formula & system & functional & remark & result \\
\hline
gaseous WCl5(OSiMe3) & name: pentachloro(trimethylsiloxo)tungsten & ωB97M-V//ωB97X-D3(BJ) & not checked against measurements; far from the other functionals & EA_vert 3.75 eV; EA (adiabatic) 4.03 eV; vertical electron detachment energy of the anion 4.27 eV \\
gaseous W(CO)5(thf) & name: pentacarbonyl(tetrahydrofuran)tungsten & ωB97M-V//ωB97X-D3(BJ) & not checked against measurements & EA_vert 0.32 eV; adiabatic electron affinity EA_ad (anion fragments into a weakly bound complex) 1.07 eV; vertical electron detachment energy of the weakly bound anionic fragment complex 2.43 eV \\